Computed values

Ti₈C₇N(100) surface (Fm3̄m, no. 225), sites: 1
functional: RPA, on RPBE's structures
hydrogen adsorption energy in the random phase approximation: -0.25 eV
nitrogen adsorption energy in the random phase approximation: 0.34 eV
E_ads(H) − E_ads(N) (RPA): -0.59 eV

LaAg₂Al₃(101̄0) surface (P6/mmm, no. 191)
functional: RPA, on RPBE's structures
hydrogen adsorption energy in the random phase approximation: -0.52 eV

Pd₈Ge₂As(100) surface (C2/m, no. 12)
functional: RPA, on RPBE's structures
hydrogen adsorption energy in the random phase approximation: -0.46 eV
E_ads^RPA(CO): -1.04 eV
E_ads(H) − E_ads(CO) (RPA): 0.58 eV

Co3Ni (P63/mmc), (0001) surface, sites: 1
functional: RPA, on RPBE's structures
hydrogen adsorption energy in the random phase approximation: -0.40 eV
E_ads^RPA(CO): -0.92 eV
E_ads(H) − E_ads(CO) (RPA): 0.51 eV

Pt₅HgP(001) surface (P4/mmm, no. 123)
functional: RPA, on RPBE's structures
hydrogen adsorption energy in the random phase approximation: -0.44 eV
E_ads^RPA(CO): -1.17 eV
E_ads(H) − E_ads(CO) (RPA): 0.74 eV

Pd₆PtCu(111) surface (Fm3̄m, no. 225)
functional: RPA, on RPBE's structures
hydrogen adsorption energy in the random phase approximation: -0.53 eV
E_ads^RPA(CO): -1.46 eV
E_ads(H) − E_ads(CO) (RPA): 0.92 eV

ZrMoSb₄(001) surface (Cm, no. 8), sites: 1
functional: RPA, on RPBE's structures
hydrogen adsorption energy in the random phase approximation: -0.11 eV
E_ads^RPA(CO): -0.95 eV
E_ads(H) − E_ads(CO) (RPA): 0.85 eV

monoclinic CoSb2 (P21/c), (100) surface, sites: 1
functional: RPA, on RPBE's structures
hydrogen adsorption energy in the random phase approximation: -0.07 eV
sulfur adsorption energy in the random phase approximation: -0.37 eV
E_ads(H) − E_ads(S) (RPA): 0.31 eV

Ni2ZnSi (Fm-3m), (110) surface, sites: 2
functional: RPA, on RPBE's structures
hydrogen adsorption energy in the random phase approximation: -0.37 eV

Cr₂Mn₃Ga(112̄0) surface (P3̄m1, no. 164), sites: 1
functional: RPA, on RPBE's structures
hydrogen adsorption energy in the random phase approximation: -0.54 eV
E_ads^RPA(CO): -0.66 eV
E_ads(H) − E_ads(CO) (RPA): 0.12 eV

ZrTaSb(001) surface (I4/mmm, no. 139), sites: 1
functional: RPA, on RPBE's structures
hydrogen adsorption energy in the random phase approximation: 0.25 eV

Mo₂Si(101) surface (I4/mcm, no. 140), sites: 1
functional: RPA, on RPBE's structures
hydrogen adsorption energy in the random phase approximation: -0.63 eV

beta1-NiZn (P4/mmm), (101) surface
functional: RPA, on RPBE's structures
hydrogen adsorption energy in the random phase approximation: -0.55 eV
E_ads^RPA(CO): -1.23 eV
E_ads(H) − E_ads(CO) (RPA): 0.69 eV

orthorhombic SrIrO₃(010) surface, sites: 1
functional: RPA, on RPBE's structures
hydrogen adsorption energy in the random phase approximation: -0.90 eV

SmMgPd(0001) surface (P6̄2m, no. 189)
functional: RPA, on RPBE's structures
hydrogen adsorption energy in the random phase approximation: -0.73 eV

PrIr₃B₂(101̄1) surface (P6/mmm, no. 191)
functional: RPA, on RPBE's structures
hydrogen adsorption energy in the random phase approximation: -0.79 eV

ZrB(0001) surface (R3̄m, no. 166), sites: 1
functional: RPA, on RPBE's structures
hydrogen adsorption energy in the random phase approximation: -1.18 eV

TaRu3 (Pm-3m), (111) surface
functional: RPA, on RPBE's structures
hydrogen adsorption energy in the random phase approximation: -0.76 eV

Zr4C3O (Cmmm), (010) surface, sites: 1
functional: RPA, on RPBE's structures
hydrogen adsorption energy in the random phase approximation: 0.06 eV

LaTaSi₃(101̄0) surface (P6₃/mmc, no. 194), sites: 1
functional: RPA, on RPBE's structures
hydrogen adsorption energy in the random phase approximation: -0.37 eV
sulfur adsorption energy in the random phase approximation: -1.81 eV
E_ads(H) − E_ads(S) (RPA): 1.44 eV

Ac₃Pt₈In(0001) surface (R3m, no. 160)
functional: RPA, on RPBE's structures
hydrogen adsorption energy in the random phase approximation: -0.95 eV
E_ads^RPA(CO): -2.05 eV
E_ads(H) − E_ads(CO) (RPA): 1.11 eV

ThW₂Si₂C(001) surface (P4/mmm, no. 123), sites: 1
functional: RPA, on RPBE's structures
hydrogen adsorption energy in the random phase approximation: -0.72 eV

Cu(111) surface, sites: 1
functional: RPA, on RPBE's structures
remark: relaxed again to a volume 10% larger than its try's
hydrogen adsorption energy in the random phase approximation: -0.29 eV
chlorine adsorption energy in the random phase approximation: -1.18 eV
E_ads(H) − E_ads(Cl) (RPA): 0.89 eV

CaPt3As (P4/nmm), (100) surface
functional: RPA, on RPBE's structures
hydrogen adsorption energy in the random phase approximation: -0.88 eV
E_ads^RPA(CO): -1.84 eV
E_ads(H) − E_ads(CO) (RPA): 0.96 eV

ScRhSb (F-43m), (100) surface
functional: RPA, on RPBE's structures
hydrogen adsorption energy in the random phase approximation: -0.14 eV

Sc₃Ni₄Ge₄(001) surface (Immm, no. 71)
functional: RPA, on RPBE's structures
hydrogen adsorption energy in the random phase approximation: -0.77 eV

ScNi (Pm-3m), (110) surface
functional: RPA, on RPBE's structures
hydrogen adsorption energy in the random phase approximation: -0.76 eV
E_ads^RPA(CO): -1.65 eV
E_ads(H) − E_ads(CO) (RPA): 0.90 eV

Sr₃Ni₂In₃(100) surface (C2/m, no. 12), sites: 1
functional: RPA, on RPBE's structures
hydrogen adsorption energy in the random phase approximation: -0.37 eV
oxygen adsorption energy in the random phase approximation: -1.38 eV
E_ads(H) − E_ads(O) (RPA): 1.00 eV

LiHf₃N₄(001) surface (I4/mmm, no. 139), sites: 1
functional: RPA, on RPBE's structures
hydrogen adsorption energy in the random phase approximation: -0.20 eV

ScHf2Sb (Cmcm), (010) surface, sites: 1
functional: RPA, on RPBE's structures
hydrogen adsorption energy in the random phase approximation: -0.06 eV

Hf₆RuSb₂(101̄0) surface (P6̄2m, no. 189), sites: 1
functional: RPA, on RPBE's structures
hydrogen adsorption energy in the random phase approximation: -1.15 eV

PdThTe₂(112̄0) surface (P3m1, no. 156)
functional: RPA, on RPBE's structures
hydrogen adsorption energy in the random phase approximation: 0.28 eV